Simulation summary

VMnLa2O6 in P21/c was studied in r2SCAN+U, where its net magnetic moment μ equals 0.60 μB/atom.

Np2TlK2O7 in P-1 was studied in r2SCAN+U, where its net magnetic moment μ equals 0.00 μB/atom.

Rb4VF6 in R-3c was studied in r2SCAN+U, where its net magnetic moment μ equals 0.00 μB/atom.

Ag3Na4Cl8 in C2/m was studied in r2SCAN meta-GGA, where its net magnetic moment μ equals 0.02 μB/atom.